Calculated properties

Calculations on neodymium oxide chloride (NdOCl) (P4/nmm, #129) (species: H2O) with r2SCAN meta-GGA yield an energy given off on taking up H2O of 1.02 eV per molecule and a mass that the first step takes up as H2O of 9.2 %.